Task: estimate the r²SCAN result for a Ga atom (neighbours O at 1.82, 1.86 and 1.89 Å; nearest metal Ga at 3.19 Å; 1.73 Å from the defect) with the most spin in its sphere at an O vacancy (charge +1; the missing O was bonded to 1 In, 1 Ga and 1 Zn; nearest metals Ga at 1.7 Å, Zn at 2.1 Å, In at 2.4 Å, Zn at 3.0 Å and Ga at 3.5 Å) in amorphous InGaZnO4 (remark: not checked against measurements; a learned potential made the glass; this method's Ga and In couplings were 30 to 70% too small in two measured radicals; the isotropic part lacks core polarization; this form is never the stable one in HSE06).
Answer: isotropic hyperfine parameter for ⁶⁹Ga 2097 MHz, ⁶⁹Ga principal hyperfine coupling (smallest in magnitude) 2024 MHz, intermediate-magnitude principal value of the ⁶⁹Ga hyperfine tensor 2025 MHz and gallium-69 principal hyperfine parameter A of largest magnitude 2242 MHz

Task: estimate the LAK on r2SCAN geometries result for a Ga atom (neighbours O at 1.82, 1.86, 1.86 and 1.87 Å; nearest metal Ga at 3.11 Å; 4.95 Å from the defect) at an O vacancy holding one H (charge 0; as H on metal; the missing O was bonded to 3 Ga; nearest metals Ga at 1.1 Å, Ga at 1.8 Å, Ga at 3.0 Å, Ga at 3.5 Å and Ga at 3.7 Å) in amorphous Ga$_2$O$_3$ (a-Ga$_2$O$_3$) (remark: not checked against measurements; a learned potential made the glass; the isotropic part lacks core polarization; this form is never the stable one in HSE06).
Answer: isotropic hyperfine parameter for ⁶⁹Ga 11.6 MHz, ⁶⁹Ga principal hyperfine coupling (smallest in magnitude) 10.9 MHz, intermediate-magnitude principal value of the ⁶⁹Ga hyperfine tensor 11.1 MHz and gallium-69 principal hyperfine parameter A of largest magnitude 12.7 MHz